DFT results

1. MoSTe (R3m, no. 160), at 1 GPa: LDA (remark: doubtful: the gap is so narrow that the bands may be inverted) reciprocal of the direction-averaged inverse hole effective mass 0.733 m_0
2. calcite-type GaBO3, -0.5% uniaxial strain along [1-100]: LDA (remark: doubtful) reciprocal of the direction-averaged inverse hole effective mass 1.394 m_0
3. TaNO (C2/m, no. 12): SCAN (remark: doubtful) reciprocal of the direction-averaged inverse hole effective mass 1.115 m_0
4. PbSiO3 (Pm-3m): WC reciprocal of the direction-averaged inverse hole effective mass 0.485 m_0
5. Ba2BiNbO6 (Pmm2, no. 25): PBEsol (remark: doubtful) reciprocal of the direction-averaged inverse hole effective mass 1.018 m_0
6. Sr2HfTiO6 (P4/mmm, no. 123), at 4 GPa: PBEsol (remark: doubtful) reciprocal of the direction-averaged inverse hole effective mass 1.235 m_0
7. Sr2TiMnO6 (Fm-3m, no. 225), -1.2% biaxial strain in the (001) plane: LDA (remark: doubtful: the cell may not be fully relaxed) reciprocal of the direction-averaged inverse hole effective mass 2.613 m_0, ΔE vs. the undeformed cell 4.618 meV atom⁻¹, average in-plane stress (tensile positive) -5.415 GPa
8. Cd5SeTe4 (R3m, no. 160): r²SCAN+rVV10 reciprocal of the direction-averaged inverse hole effective mass 0.212 m_0
9. CdAl2S4 (I-4, no. 82), at 4 GPa: PBE+D3(BJ) (remark: doubtful) reciprocal of the direction-averaged inverse hole effective mass 0.550 m_0
10. Sc4In3N7 (R3m, no. 160): PBEsol reciprocal of the direction-averaged inverse hole effective mass 0.427 m_0
11. SnGe2SiO8 (C2/m, no. 12): PBE+D3(BJ) reciprocal of the direction-averaged inverse hole effective mass 1.452 m_0
12. α-CaF2, -1% biaxial strain in the (111) plane: PBE reciprocal of the direction-averaged inverse hole effective mass 1.966 m_0, ΔE vs. the undeformed cell 1.125 meV atom⁻¹, average in-plane stress (tensile positive) -1.199 GPa